Formula & Functional & Remark & Thermodynamic threshold energy at 0 K [eV] \\
\hline
gas-phase dissociative ionization e⁻ + Si(vinyl)F3 → Si(vinyl)F2 + F⁺ + 2 e⁻ & ωB97M-V//ωB97X-D3(BJ) & not checked against measurements & 24.47 \\